OsGa$_2$ [Fddd] by r2SCAN+rVV10 → shear modulus μ 112 GPa, Young's modulus of elasticity 284 GPa
ScTaC [R-3m] by r2SCAN → shear modulus μ 55 GPa, Young's modulus of elasticity 145 GPa